Computed values

Crystal  Symmetry  Functional  Result
BaIn₂As₂  P2/m, No. 10  r2SCAN+rVV10  ∂E_g/∂p 70.6 meV/GPa; calculated band-gap deformation potential dE_g/d ln V -3.26 eV; calculated derivative of the smallest direct gap with respect to ln V -3.26 eV; bulk modulus 46.2 GPa
LaGaTe₂  P2₁/m, No. 11  r2SCAN+rVV10  ∂E_g/∂p -27.7 meV/GPa; calculated band-gap deformation potential dE_g/d ln V 1.39 eV; calculated derivative of the smallest direct gap with respect to ln V 1.30 eV; bulk modulus 50.2 GPa
C₂₉H₂₉NO₈S₂  P1, No. 1  r2SCAN+rVV10  ∂E_g/∂p -44.1 meV/GPa; calculated band-gap deformation potential dE_g/d ln V 0.53 eV; calculated derivative of the smallest direct gap with respect to ln V 0.53 eV; bulk modulus 12.0 GPa
Sr₂Ca₃P₄  P2₁/c, No. 14  r²SCAN  ∂E_g/∂p -33.2 meV/GPa; calculated band-gap deformation potential dE_g/d ln V 1.69 eV; calculated derivative of the smallest direct gap with respect to ln V 1.82 eV; bulk modulus 50.8 GPa
MnVO₄  Imma, No. 74  r2SCAN+U  ∂E_g/∂p -78.9 meV/GPa; calculated band-gap deformation potential dE_g/d ln V 8.32 eV; calculated derivative of the smallest direct gap with respect to ln V 7.87 eV; relative change in magnetic moment per unit volumetric strain, (dM/M)/(dV/V) 0.25; bulk modulus 105 GPa
Ba2MgSeO6  Fm-3m  r²SCAN  ∂E_g/∂p 46.1 meV/GPa; calculated band-gap deformation potential dE_g/d ln V -6.02 eV; calculated derivative of the smallest direct gap with respect to ln V -6.02 eV; bulk modulus 131 GPa
In₂(O₂)F₆  Fmmm, No. 69  r2SCAN+rVV10  ∂E_g/∂p 180 meV/GPa; calculated band-gap deformation potential dE_g/d ln V -1.15 eV; calculated derivative of the smallest direct gap with respect to ln V -0.99 eV; relative change in magnetic moment per unit volumetric strain, (dM/M)/(dV/V) 0.01; bulk modulus 6.4 GPa
RbAlF₄  Pmmn, No. 59  r²SCAN  ∂E_g/∂p 124 meV/GPa; calculated band-gap deformation potential dE_g/d ln V -6.24 eV; calculated derivative of the smallest direct gap with respect to ln V -6.76 eV; bulk modulus 50.1 GPa